DFT results

With r2SCAN+rVV10//rev-vdW-DF2, we obtain for NBN adsorbed on Rh(111) (remark: the same calculation in rev-vdW-DF2 missed its lab check; the slab's lower magnetic state isn't used) a formation energy relative to NH3(g), BH3(g) and H2(g) of 0.00 eV.

With PBEsol on HSE06 geometries, we obtain for the model's 2 Si atoms bonded to three Si and one H in the Si in a stack of HfSiO4/Si(001) (remark: atoms' shifts narrowly missed their lab check; one small model of the interface; the frozen core made Si's shifts 12% too large in test molecules) a mean initial-state Si 2p BE shift vs. the mean line inside the Si of -0.27 eV, a lowest value of the initial-state Si 2p core-level shift (CLS) with the mean line inside the Si taken as zero of -0.27 eV and a Si 2p ΔBE_max (initial state, vs. Si-interior mean) of -0.27 eV.

With ωB97M-V//r2SCAN+rVV10, we obtain for the reaction GaCl3(g) + H* → GaCl2* + HCl(g) (exchange with a surface group; the two bonds swap partners) at a surface Ge atom next to Si on H/Si(001)-(2×1) (A = 2.36 nm² per surface cell) (remark: not checked against measurements) an energy barrier measured from the adsorbed state of 1.34 eV, an apparent barrier referenced to separated reactants of 0.64 eV, an activation energy of the reverse reaction starting from the adsorbed products of 0.99 eV and an energetic span of the reaction path, desorption included (largest rise from any state to a later one) of 1.34 eV.

With r2SCAN+rVV10//rev-vdW-DF2, we obtain for the loss of one Br atom from adsorbed AlHBr to the Al/Sc-terminated Al3Sc(111) surface, leaving AlH* and Br* (remark: this method puts whole depositions too far uphill) a surface reaction energy ΔE, each adsorbate in its own cell of -0.08 eV.

Calculations on the reaction Ti(acac)2* + F* + Sn(acac)2(g) → Ti(acac)3* + SnF(acac)(g) at a top Ti atom (originally bonded to 4 O and 2 F) on fluorinated anatase TiO2(101) carrying 10.3 F/nm² (surface area of 1.16 nm² per cell) with RPBE//r2SCAN+rVV10 (remark: not checked against measurements; a state may be metastable; crowded by its periodic images) yield a reaction energy of the ligand's uptake of 1.29 eV.

With hybrid DFT (HSE06), we obtain for a Si dangling bond (backed by two Ge and one O) with added O near the interface of HfO2/SiO2 on Si0.75Ge0.25(001) strained to Si (0.4 Å into the Si0.75Ge0.25 from interface 4, the lower (001) face of Si0.75Ge0.25 against SiO2) (remark: one site in one model; this method missed its lab check) an isotropic 73Ge hyperfine splitting constant of the atom bearing the most spin density, in the 0 charge state of -0.1 MHz.

Calculations on an extra Ir atom in amorphous Ni55W45 (relaxed from the largest voids, mean over sites) with RPBE on r2SCAN geometries (remark: the same calculation in r2SCAN missed its lab check; a learned potential made the glass; single hops understate the barrier to diffusion) yield a minimum single-hop barrier of 2.00 eV.

With r2SCAN+rVV10, we obtain for wurtzite Al0.67Sc0.33N doped with 8.33% B on the cation sites ((0001) epitaxial film, 0% biaxial strain, alloy modeled by one Al28Sc16B4N48 SQS) (remark: not checked against measurements) an ε_11^S (static, ⊥ c) of 10.11 and a static dielectric constant parallel to c at constant strain, ε_∥^S of 16.86.

With HSE06 ΔSCF on r2SCAN geometries, we obtain for an O vacancy defect next to a Zn antisite on the Ga site (Vac(O)–Zn(Ga)) in indium gallium zinc oxide (InGaZnO4) (P2/m) (Ga and Zn ordered in rows, charge +1, on the O site with 2 Ga at 1.88 to 2.15 Å and 2 Zn at 1.97 Å, atom: Zn with 4 O at 1.92 to 2.13 Å, 2.2 Å from the defect) (remark: such values missed their lab check, which had only other elements) a Zn 2p core-level binding energy shift from the defect-free crystal of 1.22 eV.

With r2SCAN+rVV10//rev-vdW-DF2, we obtain for the reaction OSiO* → SiO* + O* on Si-terminated tetragonal WSi2(112) (remark: not checked against measurements; the surface itself rearranges) a surface reaction energy ΔE, each adsorbate in its own cell of 0.78 eV.

With HSE06 on r2SCAN geometries, we obtain for a Ga atom (bonded to 4 O; 3.21 Å from the defect) at interstitial H (charge -1; as H on metal; nearest metals Ga at 1.5 Å, Ga at 3.0 Å, In at 3.0 Å, Ga at 3.1 Å and Ga at 3.2 Å) in indium gallium oxide (amorphous, 3 In per 1 Ga) (remark: such values missed their lab check; a learned potential made the glass; usually not the lowest form at this charge) a gallium-71 quadrupolar coupling C_Q of 19.6 MHz.

With r2SCAN+rVV10, we obtain for the tetragonal P42/nmc phase of HfO2 with 1.56% of the O sublattice left vacant without charge compensation (sharing the in-plane lattice of the polar phase's (111) film at +2% biaxial strain, in the orientation where its own energy is lowest, Hf32O63 computational cell) (remark: the tetragonal cell is distorted, and is tetragonal only on average) a mean Bader net atomic charge on hafnium of 2.69 e and a mean Bader net atomic charge on oxygen of -1.37 e.

With transition-state theory on optB88-vdW//r2SCAN+rVV10, we obtain for the reaction [C5H4N]* + Ru(EtCp)2 → EtCp* + [C5H4N]Ru(EtCp)* (Ru(EtCp)2 = bis(ethylcyclopentadienyl)ruthenium) at a full inhibitor layer of pyridine (bound by pyridine → C5H4N* + ½ H2; 4.7 per nm²), less one molecule per cell, on clean Cu(111) surface (at a gas pressure of 10 Pa, in a 1.48 nm² simulation cell) (remark: not checked against measurements; from a constrained structure, not a true saddle; with estimated vibrations) a log10 k_fwd (k_fwd in s⁻¹, adsorbed reactant) at 250 °C of -31.6.

With r2SCAN+rVV10//rev-vdW-DF2, we obtain for CH3NH* → CH3* + NH* on the Si-terminated C49-TiSi2(021) surface (a < c < b) (remark: the same calculation in rev-vdW-DF2 missed its lab check) an activation barrier relative to the adsorbed reactant of 2.46 eV.

With PBE0-D3(BJ)//ωB97X-D3(BJ), we obtain for the production of NSi2H6⁻ plus GaCl2 by dissociative attachment of a free electron to vapor-phase GaCl2(NSi2H6) (remark: not checked against measurements) a thermochemical onset at 0 K of 0.90 eV.

With harmonic transition-state theory on r2SCAN+rVV10//rev-vdW-DF2, we obtain for the dissociation of Mo(NH3)(CO)* into Mo(CO)* and NH3* on Mo/N-terminated β-Mo2N(001) (remark: the same calculation in rev-vdW-DF2 missed its lab check on barriers; the program warned about an electronic state) a base-10 logarithm of the per-site reverse rate constant in s⁻¹ at 300 °C and unit coverages of 4.7.

Calculations on a neutral C atom interacting with a neutral Cl atom in vacuum (different orbitals for different spins, lowest state found) with scalar-relativistic r2SCAN yield an expectation value of the S² operator with the atoms 0.35 Å apart of 0.76, an expectation value of the S² operator with the atoms 0.4 Å apart of 0.76, an expectation value of the S² operator with the atoms 0.45 Å apart of 0.76, an expectation value of the S² operator with the atoms 0.5 Å apart of 0.76, an expectation value of the S² operator with the atoms 0.6 Å apart of 3.75 and an expectation value of the S² operator with the atoms 0.7 Å apart of 3.76.

With ωB97M-V//ωB97X-D3(BJ), we obtain for the gas-phase protolysis Ni(tmeda)Cl2 + HI → Ni(tmeda)ClI + HCl (tmeda: tetramethylethylenediamine) a quantum tunnelling correction factor at 100 °C from the Eckart model for the highest transition state of 1, a quantum tunnelling correction factor at 200 °C from the Eckart model for the highest transition state of 1, a quantum tunnelling correction factor at 300 °C from the Eckart model for the highest transition state of 1 and a quantum tunnelling correction factor at 400 °C from the Eckart model for the highest transition state of 1.

Calculations on a surface Mo atom (bonded to 10 Mo, and to O of the adsorbate; level with the adsorbate-free surface's top heavy atom; one of 2 alike) beside intact adsorbed AlMe2(OiPr) on clean Mo(110) surface (adsorbate coverage of 0.89 per nm²) with r2SCAN on r2SCAN+rVV10 geometries (remark: at best metastable, as a reacted form is lower) yield a Bader charge on Mo in the ground state of 0.20 e, a Bader charge of Mo with the core hole (hole charge included) of -0.23 e and a spread of the Mo 3d5/2 initial-state shifts across like atoms (highest minus lowest) of 0.08 eV.

With DFT (r2SCAN), we obtain for self-trapped holes (a peroxide at charge +2) in amorphous In-Ga oxide (In:Ga = 1:2) (on atoms within a few Å of an O site at the top of the valence band, originally bonded to Ga at 1.81 Å, Ga at 1.86 Å, Fermi level at the conduction band minimum, against the perfect film) (remark: a learned potential made the glass; not checked against measurements, and a related check on crystals missed; one site in one model) a formation energy in charge state +2 of 3.37 eV.

With harmonic transition-state theory on optB88-vdW//rev-vdW-DF2, we obtain for the reaction Ti(CH3CH(CH2)CH3)(N(CH3)2)2Cl* → Ti(CH3C(CH2)CH3)(N(CH3)2)2Cl* + H* on Al-terminated γ-TiAl(110) (remark: the same calculation in rev-vdW-DF2 missed its lab check on barriers; further bonds break past the saddle) a log10 of the forward rate coefficient in s⁻¹ at 200 °C of 1.2, a log10 of the forward rate coefficient in s⁻¹ at 300 °C of 3.3, a log10 of the forward rate coefficient in s⁻¹ at 400 °C of 4.8 and a base-10 logarithm of the per-site reverse rate constant in s⁻¹ at 300 °C and unit coverages of 3.3.

Calculations on IrSn4 (Ccce) (r2SCAN-relaxed structure, c < a < b) with r2SCAN+SOC yield a ρ₀λ product along a (constant mean free path approximation) of 19.4 ×10⁻¹⁶ Ω m², a (ρ₀λ)_b, constant mean free path of 24.3 ×10⁻¹⁶ Ω m², a ρλ along the c axis at constant λ of 20.2 ×10⁻¹⁶ Ω m² and a product of bulk resistivity and electron mean free path ρ_0λ (constant λ, conductivity averaged over directions) of 21.1 ×10⁻¹⁶ Ω m².

Calculations on a H interstitial next to a F atom occupying an O lattice site (H(i)–F(O)) in zircon (ZrSiO4) (most favourable atomic arrangement for each defect charge) with hybrid DFT (HSE06) (remark: not checked against measurements) yield a change in defect formation energy at -1.5% volumetric strain under hydrostatic deformation, charge state 0 of 44 meV, a change in defect formation energy at +1.5% volumetric strain under hydrostatic deformation, charge state 0 of -59 meV, a change in defect formation energy at -2% biaxial strain in the (001) plane for charge state 0 of -6 meV, a change in defect formation energy at +2% biaxial strain in the (001) plane for charge state 0 of -24 meV, a formation energy at -1% strain under [100] uniaxial stress relative to the unstrained crystal, charge state 0, energetically most favourable orientation of -8 meV and a formation energy at +1% strain under [100] uniaxial stress relative to the unstrained crystal, charge state 0, energetically most favourable orientation of -13 meV.

Calculations on wurtzite ZnO with Be on 25% of the cation sites ((0001) film at -3% biaxial strain, one quasi-random Zn36Be12O48 cell, single domain) with r2SCAN+rVV10 (remark: not checked against measurements; functionals disagree widely) yield a 33 component of the piezoelectric stress tensor e of 0.44 C/m².